{"formula": "Ga4SbBi3", "sg": "P-43m", "xc": "TASK", "remark": "doubtful", "refractive index at 589 nm": 3.437}
{"formula": "Ru6Ga5P", "sg": "Immm", "xc": "DFT (PBEsol)", "density of states within about 0.4 eV of the Fermi level [states/eV per atom]": 0.661, "shear modulus (Hill average) [GPa]": 88.98, "Young's modulus (Hill average) [GPa]": 236.7, "Poisson's ratio (Hill average)": 0.330, "longitudinal speed of sound in a polycrystal [km/s]": 5.809, "transverse speed of sound in a polycrystal [km/s]": 2.927}
{"formula": "K2BaTa2O7", "sg": "I4/mmm", "case": "in the unit cell of K2SrTa2O7", "xc": "HSE06 hybrid DFT", "mean distance to the nearest neighbour [Å]": 2.138, "mean distance from the Ba site to its 12 nearest neighbours [Å]": 2.817}
{"formula": "MgZn3O4", "sg": "Cm", "xc": "SevenNet-0+D3(BJ) (machine-learned potential)", "energy of formation [eV per atom]": -1.8}